Calculated properties

HSE06 ΔSCF on r2SCAN+rVV10 geometries gives an F atom (in C4F5; bonded to C; F-C 1.31 Å; one of 2 alike) of reacted hexafluorobutadiene (split into F (on Hf) and C4F5 (on O)) on hydroxylated monoclinic HfO2(-111), with 2.3 terminal OH, 2.3 bridging OH and 2.3 H2O per nm² (coverage 0.76 per nm²) (remark: not checked against measurements; other products may be lower) a F 1s core-level shift vs. gas-phase C4F6 (F bonded to C, F–C bond length 1.31 Å) of -1.77 eV.